When LiUN2 [I41/amd] is calculated with r2SCAN, the abs(CQ) for N is 0.903 MHz and the highest N NQR frequency is 0.822 MHz.

When Pd3Zn [I4/mmm, tetragonal] is calculated with r2SCAN, the imaginary part of the interband dielectric function at 3 eV is 10 and the imaginary part of the interband dielectric function at 5 eV is 5.0.

We ran r2SCAN+rVV10 on anti-Th3P4-type Nd4Sb3 and found that its ⟨q_Bader⟩(Nd) is 1.32 e and its ⟨q_Bader⟩(Sb) is -1.77 e.

We ran r2SCAN on CsK4Ag3F12 [Im-3, cubic] and found that its magnetic moment on the silver atom is 0.36 μ_B and its magnetic moment on the fluorine atom is 0.07 μ_B.

We ran r2SCAN on CuPtCrO6 [P-31c, trigonal] and found that its D(EF) with spin-orbit interaction is 0.39 per eV per atom and its SOC-corrected cohesive energy is 4.29 eV per atom.

When Ni8SnAs2 [P-1] is calculated with r2SCAN, the ⟨q_Bader⟩(Ni) is -0.01 e, the ⟨q_Bader⟩(Sn) is 0.48 e and the ⟨q_Bader⟩(As) is -0.20 e.

When Ag6ZnSb [P4/mmm, tetragonal] is calculated with r2SCAN, the density of electronic states at εF is 0.30 per eV per atom.

We ran r2SCAN on Ca3GaAl [Cmcm] and found that its imaginary part of the interband dielectric function at 0.5 eV is 37, its imaginary part of the interband dielectric function at 0.75 eV is 30, its imaginary part of the interband dielectric function at 1 eV is 21, its imaginary part of the interband dielectric function at 1.25 eV is 22, its imaginary part of the interband dielectric function at 1.5 eV is 16 and its imaginary part of the interband dielectric function at 2 eV is 11.

We ran GW (G0W0 from r2SCAN) on tetragonal diarsenic pentoxide and found that its calculated smallest direct band-gap energy Eg,dir is 4.63 eV, its QP weight at the VBM is 0.78, its renormalisation factor Z at the conduction-band minimum is 0.82, its calculated Eg (with SOC) is 4.63 eV and its calculated direct band gap with SOC is 4.63 eV.

We ran r2SCAN on BaAg2AlF8 [P-1] and found that its valence band effective density of states Nv at room temperature is 4.4e+20 per cm³, its spacing between the uppermost valence band and the next one of like spin is 0.44 eV and its energy separation between the spin-up and spin-down valence-band maxima is 0.37 eV.

When Ti2Pd2Zn [P4/mbm, tetragonal] is calculated with r2SCAN, the plasma frequency is 3.43 eV, the root-mean-square Fermi velocity is 3.77 ×10⁵ m/s, the product of resistivity and mean free path is 16.5 ×10⁻¹⁶ Ω m², the lowest plasma frequency ωp is 2.60 eV, the Drude plasma energy (maximum over directions) is 4.66 eV and the ρ × λ (best axis) is 9.51 ×10⁻¹⁶ Ω m².

When CuAsTeO6 [P-31c, trigonal] is calculated with r2SCAN+U, the plasma frequency is 0.39 eV, the root-mean-square Fermi velocity is 1.81 ×10⁵ m/s, the product of resistivity and mean free path is 795 ×10⁻¹⁶ Ω m², the lowest plasma frequency ωp is 0.35 eV, the Drude plasma energy (maximum over directions) is 0.41 eV and the ρ × λ (best axis) is 773 ×10⁻¹⁶ Ω m².

We ran r2SCAN+U+rVV10 on CsPb2NiCl8 [P-1] and found that its net spin moment is 0.1 Bohr magnetons per atom.

When CsNdCr2O8 [P2/c, monoclinic] is calculated with r2SCAN, the electron DOS effective mass is 14 m0, the effective density of states at the conduction band edge at room temperature is 1.4e+21 per cm³, the CB1–CB2 separation is 0.00 eV, the hole effective mass is 11 m0, the density of states effective mass of holes is 15 m0 and the valence band effective density of states Nv at room temperature is 1.4e+21 per cm³.

When Mg2SnBi [P4/mmm] is calculated with r2SCAN+rVV10, the cell volume per atom is 25 A^3/atom.

When VFe4Au [F-43m, cubic] is calculated with r2SCAN, the electric field gradient Vzz at V is 0.00 ×10²¹ V/m², the electric field gradient Vzz at Fe is -9.57 ×10²¹ V/m², the (Vxx − Vyy)/Vzz at the Fe site is 0.00 and the electric field gradient Vzz at Au is 0.00 ×10²¹ V/m².

We ran r2SCAN on Sc5MgRh4 [P4/mmm, tetragonal] and found that its E_form is -0.9 eV per atom.

We ran r2SCAN on CaPd6Au2 [P4_2/mnm, tetragonal] and found that its imaginary part of the interband dielectric function at 0.5 eV is 84, its imaginary part of the interband dielectric function at 0.75 eV is 45, its imaginary part of the interband dielectric function at 1 eV is 35, its imaginary part of the interband dielectric function at 1.25 eV is 26, its imaginary part of the interband dielectric function at 1.5 eV is 22 and its imaginary part of the interband dielectric function at 2 eV is 16.

When Sc6NiIn2 [P-62m] is calculated with r2SCAN, the nearest-neighbour bond length d(Sc–Ni) is 2.61 Å and the nearest-neighbour bond length d(Sc–In) is 3.05 Å.

When La2CuNpS5 [Cmc2_1, orthorhombic] is calculated with r2SCAN, the magnitude of the Np spin magnetic moment with spin-orbit coupling is 3.36 μ_B and the net spin moment with SOC is 3.79 μB per formula unit.

We ran r2SCAN on ScWMn4 [F-43m, cubic] and found that its unscreened Drude plasma energy is 1.88 eV, its lowest plasmon frequency is 16.47 eV, its solar-weighted absorptance of an optically thick sample is 43 %, its light transmittance τv of a 10 nm layer is 18 % and its interband ε2 averaged over 800–2500 nm is 40.

When Rb2SiTeSeS [C2/m, monoclinic] is calculated with r2SCAN+rVV10, the distance to the convex hull is 12 meV/atom, the cohesive energy (E_coh) is 3.54 eV per atom, the mass per unit volume is 3.47 g/cc and the SOC-corrected formation energy is -1.080 eV per atom.

When Ce4As3 [I-43d, cubic] is calculated with r2SCAN+rVV10, the electric field gradient Vzz at As is 4.76 ×10²¹ V/m², the (Vxx − Vyy)/Vzz at the As site is 0.00, the abs(CQ) for As is 35.8 MHz and the highest As NQR frequency is 17.9 MHz.

When Y3RuPd2 [P4/mmm, tetragonal] is calculated with r2SCAN, the 11 component of the elastic stiffness tensor in Voigt notation is 178 GPa, the 12 component of the elastic stiffness tensor in Voigt notation is 58.9 GPa, the 13 component of the elastic stiffness tensor in Voigt notation is 72.1 GPa, the 33 component of the elastic stiffness tensor in Voigt notation is 160 GPa, the 44 component of the elastic stiffness tensor in Voigt notation is 35.9 GPa and the 66 component of the elastic stiffness tensor in Voigt notation is 31.4 GPa.

When Na5HgS3 [C2/c] is calculated with r2SCAN, the density of electronic states at εF is 0.050 per eV per atom.

When La4Ag2GaAl [R-3m] is calculated with r2SCAN, the cell volume per atom is 28 A^3/atom.

We ran r2SCAN + SOC on LuPoBr [Pmmn] and found that its SOC-induced valence-band spin splitting is 0.00 meV, its linear spin-splitting coefficient for holes is 0.00 eV Å, its conduction-band spin splitting is 0.00 meV and its spin-splitting coefficient α for conduction electrons is 0.00 eV Å.

We ran r2SCAN on BaPtGe3 [I4mm, tetragonal] and found that its 11 component of the elastic stiffness tensor in Voigt notation is 142 GPa, its 12 component of the elastic stiffness tensor in Voigt notation is 54.2 GPa, its 13 component of the elastic stiffness tensor in Voigt notation is 55.8 GPa, its 33 component of the elastic stiffness tensor in Voigt notation is 140 GPa, its 44 component of the elastic stiffness tensor in Voigt notation is 48.7 GPa and its 66 component of the elastic stiffness tensor in Voigt notation is 44.5 GPa.

When Ba4LaPd3O12 [C2/m] is calculated with r2SCAN, the nearest-neighbour bond length d(Pd–O) is 1.94 Å, the nearest-neighbour bond length d(La–O) is 2.31 Å and the nearest-neighbour bond length d(Ba–O) is 2.72 Å.

We ran r2SCAN on Mg2Pd2Al3 [C2/m, monoclinic] and found that its imaginary part of the interband dielectric function at 0.5 eV is 57, its imaginary part of the interband dielectric function at 0.75 eV is 38, its imaginary part of the interband dielectric function at 1 eV is 28, its imaginary part of the interband dielectric function at 1.25 eV is 26, its imaginary part of the interband dielectric function at 1.5 eV is 21 and its imaginary part of the interband dielectric function at 2 eV is 20.

We ran r2SCAN+rVV10 on tetragonal thallium monosulfide [I4/mcm, tetragonal] and found that its bulk/shear modulus ratio is 2.22, its longitudinal sound velocity is 2.66 km s⁻¹, its transverse sound velocity is 1.41 km s⁻¹, its average acoustic velocity is 1.58 km s⁻¹, its TD is 159 K and its minimum lattice thermal conductivity is 0.35 W/mK.

We ran r2SCAN+rVV10 shifted to the HSE06 gap on Cs2PbCl4 [I4/mmm, tetragonal] and found that its long-wavelength refractive index is 1.78, its high-frequency dielectric constant is 3.18, its refractive index at 589 nm is 1.85, its long-wavelength birefringence is 0.039, its birefringence at 589 nm is 0.068 and its Abbe number is 15.